Simulation summary

Q: What does HISS give for Co on the Hf site in HfSiO4 in I41/amd (total magnetization (μB): 6 for q = +1, 5 for q = 0) (remark: the same atoms are lower as another defect; the spin is unsure; this method missed its lab check)?
A: The (0/+) CTL above the VBM is 0.93 eV and the (0/+) CTL below the CBM is 7.28 eV.

Q: What does ωB97M-V//ωB97X-D3(BJ) give for gas-phase dissociative attachment (e + Fe(CO)3(PF3) → PF3⁻ + Fe(CO)3) (remark: not checked against measurements; a ground state's spin is unsure)?
A: The thermodynamic threshold energy at 0 K is 1.65 eV.